| compound | space group | system | method | remark | result | experiment |
|---|---|---|---|---|---|---|
| IrCl(CO)3* on CO-precovered Ir(111), 5.8 CO nm⁻² | - | 1.03 nm² surface supercell | rev-vdW-DF2 | this method missed its lab check on clean surfaces; the layer rearranges into a higher form than its reference, and a lower one may exist | adsorption energy (negative if bound) -2.47 eV | - |
| cubic TaC | Fm-3m | Sn diffusing by the vacancy mechanism, occupying the Ta lattice site, associated with a missing Ta atom | optB86b-vdW on r2SCAN geometries | the same calculation in r2SCAN missed its lab check | activation energy of diffusion at a fixed vacancy concentration 5.13 eV | - |
| antipolar orthorhombic (Pbca) Hf0.5Zr0.5O2 with Se on 1.56% of the anion sites | - | stress-free, one quasi-random Hf16Zr16O63Se cell | r2SCAN | not checked against measurements | energy relative to the polar Pca21 phase -13.3 meV per formula unit | - |
| reaction Ni(CH2CHCH2)(Cp)* → Ni(CH2CHCH2)* + (Cp)* on Ni/Si-terminated NiSi(111) precovered with 4.3 I per nm² | - | 1.16 nm² surface supercell | harmonic transition-state theory on RPBE//rev-vdW-DF2 | the layer rearranges into a higher form than its reference, and a lower one may exist; DFT didn't follow the whole path; may be too fast, as any rise to the separated fragments isn't counted; the reactant is unbound in this method, so this means little | log10 of the forward rate constant in s⁻¹ (200 °C) 2.4; log10 of the forward rate constant in s⁻¹ (300 °C) 4.3; log10 of the forward rate constant in s⁻¹ (400 °C) 5.6 | - |
| CH3OH* → CH2OH* + H* on Rh(211) already carrying 2.8 × 10¹⁴ CH2CHCH2/cm² | - | 1.07 nm² surface supercell | harmonic transition-state theory on RPBE//rev-vdW-DF2 | the reactant is unbound in this method, so this means little | log10 of the forward rate constant in s⁻¹ (200 °C) 3.8; log10 of the forward rate constant in s⁻¹ (300 °C) 5.3; log10 of the forward rate constant in s⁻¹ (400 °C) 6.4 | - |
| cubic Co | Fm-3m | (111) surface plane, no reconstruction | PBEsol | not checked against measurements | surface energy 2.46 J/m2 | Co (Fm-3m): mean surface energy 2.282 J/m² (high temperature, near melting point) |
| baddeleyite (ZrO2) | - | Mg dopant on a Zr site next to an Y dopant on a Zr site, minimum-energy configuration at every charge state | DD-r2SCAN | not checked against measurements | lowest principal value of the elastic dipole (positive if it expands the crystal) (charge -1, Fermi level at the valence band top) -0.6 eV; middle principal value of the elastic dipole (positive if it expands the crystal) (charge -1, Fermi level at the valence band top) 5.8 eV; highest principal value of the elastic dipole (positive if it expands the crystal) (charge -1, Fermi level at the valence band top) 17.0 eV | - |
| gaseous GeMe3(SiH3) | - | name: trimethyl(silyl)germane | G0W0@ωB97X-D3(BJ)//ωB97X-D3(BJ) | - | binding energy of occupied level 7 (counted from the highest, with levels of like energy grouped) 18.0 eV | - |
| C on Si's site with added H near the interface of SiO2 on the polar faces of 4H-SiC | - | 6.4 Å into the 4H-SiC from interface 2, the C face, (000-1), of 4H-SiC against SiO2 | HSE06 | one site in one model; the passivant doesn't stay bonded at the defect; this method missed its lab check | isotropic C-13 hyperfine coupling of the atom with the most spin (charge state 0) 103.9 MHz | - |
| WC | P-6m2 | Ca migration by the vacancy mechanism, on W's site, paired with a vacancy of W | r2SCAN | not checked against measurements; may not be converged with the cell's size | solute-vacancy binding energy (positive if they attract) 1.45 eV | - |
| NH3-assisted hydrolysis of the Ge–Si bond in the SiGe cluster model GeH(SiH3)2-SiH3 in aqueous solution | - | adduct-free direct pathway, 1 M etchant, 3 added explicit waters | r2SCAN-D4/SMD//B3LYP-D4 | this method missed its lab check; ωB97M-V's barriers for Ge and SiGe are far above those from measured etch rates | Gibbs energy barrier at 25 °C (largest rise from the reactants or any minimum reached first) 165.2 kJ/mol; log10 of the Eyring rate per bond in s⁻¹ (25 °C, 1 mol/L of etchant) -16.2 | - |
| amorphous In-Ga oxide (In:Ga = 1:5) | - | Ga atom (bonded to 4 O; 3.91 Å from the defect) at an O vacancy holding one H (charge +1; as H on metal; the missing O was bonded to 1 In and 2 Ga; nearest metals Ga at 1.7 Å, Ga at 1.8 Å, In at 2.6 Å, Ga at 3.3 Å and In at 3.7 Å) | r2SCAN | not checked against measurements; a learned potential made the glass; without the cell's charged background, about 0.2 eV higher per unit of positive charge; with the core hole its sign may differ | initial-state Ga 1s binding-energy shift (relative to its element's mean in the defect-free film) 0.40 eV; initial-state Ga 1s binding-energy shift (relative to the same atom without the defect) 0.23 eV | - |
| amorphous In-Ga-Zn-O (In:Ga:Zn = 5:1:6) | - | In atom (bonded to 5 O at 2.09 to 2.19 Å), defect-free quenched configuration #5 | r2SCAN with semicore states | such values missed their lab check, which had only other elements; a learned potential made the glass | quadrupole coupling C_Q of ¹¹⁵In 159 MHz | - |
| amorphous Ga-Zn-O with Ga:Zn = 2:1 | - | Ga atom (bonded to 4 O; 3.53 Å from the defect) at interstitial H (charge +1; as a hydroxyl; nearest metals Ga at 2.3 Å, Zn at 2.4 Å, Ga at 2.5 Å, Ga at 2.5 Å and Zn at 2.6 Å) | r2SCAN | not checked against measurements; a learned potential made the glass; without the cell's charged background, about 0.2 eV higher per unit of positive charge; with the core hole its sign may differ | initial-state Ga 1s binding-energy shift (relative to its element's mean in the defect-free film) 0.13 eV; initial-state Ga 1s binding-energy shift (relative to the same atom without the defect) 0.05 eV | - |
| hafnon (HfSiO4) | - | F dopant on an O site, spin magnetic moments of 1 and 0 μB in charge states 0 and -1, respectively | r2SCAN | one charge is never the lowest (negative U); such energies were too low in their lab check | vertical emission energy if radiative (electron capture at charge 0) 0.23 eV; vertical photoionization energy (electron release from charge -1) 3.79 eV; vertical emission energy if radiative (hole capture at charge -1) 2.20 eV; vertical photoionization energy (hole release from charge 0) 5.76 eV | - |
| gaseous Ge(OH)(hfac) | - | name: (hexafluoroacetylacetonato)(hydroxo)germanium | G0W0@ωB97X-D3(BJ)//ωB97X-D3(BJ) | - | binding energy of occupied level 13 (counted from the highest, with levels of like energy grouped) 17.2 eV; binding energy of occupied level 14 (counted from the highest, with levels of like energy grouped) 17.8 eV; binding energy of occupied level 15 (counted from the highest, with levels of like energy grouped) 17.8 eV; binding energy of occupied level 16 (counted from the highest, with levels of like energy grouped) 18.9 eV; binding energy of occupied level 17 (counted from the highest, with levels of like energy grouped) 19.9 eV | - |